{"compound": "zinc-blende GaAs", "space_group": "F-43m", "system": "vacancy of As next to a vacancy of Ga, charge +1, spin 1/2, about Cs symmetry, nucleus: As with 4 Ga at 2.45 to 2.47 Å, 4.08 Å from the atom with the most spin, mean of 2 alike", "method": "r2SCAN on HSE06 geometries", "remark": "sensitive to the k-mesh; the isotropic part lacks core polarization; in a test radical the isotropic part was over 25% off the all-electron value", "isotropic ⁷⁵As hyperfine coupling a [MHz]": 19.4, "axial ⁷⁵As hyperfine coupling b (A∥ = a + 2b) [MHz]": 18.4}